Task: estimate the r2SCAN+rVV10 result for BiSnNb2S4 (space group #166).
Answer: magnetization M 0.00 Bohr magnetons per atom

Q: What does r2SCAN meta-GGA give for ordered Rb2Li2CuGaSe2.5S1.5 (space group #5)?
A: The magnetization M is 0.00 Bohr magnetons per atom.

Q: What does rev-vdW-DF2 give for MoRe16OsAs42 (space group #8)?
A: The magnetization M is 0.00 Bohr magnetons per atom.

Q: What does r2SCAN+rVV10 give for PbLaBi4OSe8 (space group #8)?
A: The magnetization M is 0.00 Bohr magnetons per atom.

Task: estimate the r2SCAN+rVV10 result for NaSnSi3P4 (space group C2/m).
Answer: magnetization M 0.00 Bohr magnetons per atom

Task: estimate the r2SCAN+rVV10 result for KNa2SbSe3 (space group P213).
Answer: magnetization M 0.00 Bohr magnetons per atom

Q: What does optB86b-vdW give for GeTe (space group #186)?
A: The magnetization M is 0.00 Bohr magnetons per atom.

Q: What does r2SCAN meta-GGA give for TlCu5S3 (space group #63)?
A: The magnetization M is 0.00 Bohr magnetons per atom.